Calculated properties

formula & symmetry & case & measured & theory & result \\
\hline
WGeSi & I4mm & +1.12% shear strain between [100] and [001] & - & DFT-PBEsol & ⟨d$_{NN}$⟩ 2.623 Å; minimum first-shell coordination distance d$_{min}$ of W 2.621 Å; largest W–ligand distance in the first coordination shell 2.728 Å \\
NaMoO2 & R-3m & +1.5% biaxial strain in the (11-20) plane & - & DFT-PBE & average DOS within approximately ±0.2 eV of the Fermi level 0.270 states/eV per atom; mean Fermi velocity ⟨v$_{F}$⟩ 6.185 10⁵ m/s \\
TiSi & Cmmm & +1% biaxial strain in the (100) plane & unstrained TiSi (Pnma): band gap 0 eV (metallic, no gap) & vdW-DF2 & calculated band gap E$_{g}$ 0.00 eV \\
W-Ru compound WRu & #123 & - & - & DFT (LDA) & average DOS within approximately ±0.2 eV of the Fermi level 0.949 states/eV per atom; mean Fermi velocity ⟨v$_{F}$⟩ 6.274 10⁵ m/s \\